Simulation summary

[rev-vdW-DF2] copper–ligand dissociation step Cu(CH₃C(CH₂)CH₃)* → Cu* + CH₃C(CH₂)CH₃* on the Al/Cu-terminated θ-CuAl₂(101) slab: Cu–C distance in the transition state, breaking bond = 2.66 Å, magnitude of the imaginary frequency at the transition state in the rigid-slab approximation = 199 cm^-1, Bader charge on the adsorbate in the transition state (net) = -1.45 e, ΔZPE‡ (forward) = -0.05 eV